compound & symmetry & system & functional & DOS within ~0.2 eV of E$_{F}$ [states/eV per atom] & Fermi-surface average of v$_{F}$ [10⁵ m/s] & strain energy E$_{s}$ [meV/atom] & average in-plane stress (σ$_{xx}$ + σ$_{yy}$)/2 (tensile > 0) [GPa] \\
\hline
CuO & #131 & +2.25% equibiaxial strain in (110), other strain components zero & r2SCAN-L & 0.570 & 2.885 & 12.27 & 8.149 \\